Computed values

| crystal | space group | system | theory | remark | transition level above valence band (+2/+1) [eV] | transition level below conduction band (+2/+1) [eV] | transition level above valence band (0/-1) [eV] | transition level below conduction band (0/-1) [eV] | transition level above valence band (-1/-2) [eV] | transition level below conduction band (-1/-2) [eV] |
|---|---|---|---|---|---|---|---|---|---|---|
| HfZrO4 | Cmmm | Pt on Zr's site | hybrid DFT (HSE06) | spin-orbit coupling matters here, and is left out; less sure for a partly filled d or f shell; a charge may not be stable; the host's gap may be too narrow | 0.28 | 5.08 | 3.34 | 2.02 | 3.49 | 1.87 |